DFT results

SrMg8Ga4 (I4/mmm)
functional: r²SCAN
B0: 46 GPa

monoclinic Ba2ErBiO6 (C2/m), bismuth-site niobium (Nb_{Bi})
functional: r2SCAN, against HSE06's band edges
remark: 4f levels left out
donor ionization energy: 2.95 eV
acceptor level above the VBM: 3.26 eV
distance of the deepest charge transition level from the closer band edge: 0.71 eV

LiNbO3-type ZnTiO3, titanium-site aluminum (Al_{Ti})
functional: the study of a defect (r2SCAN, against HSE06's band edges, with one trapped carrier's self-interaction removed)
mid-gap defect formation energy in the most favourable chemical-potential limit: 0.38 eV

orthorhombic Ag2GeS3 (Cmc2_1), germanium-site titanium (Ti_{Ge})
functional: r2SCAN, against HSE06's band edges
acceptor level above the VBM: 1.60 eV
distance of the deepest charge transition level from the closer band edge: 0.04 eV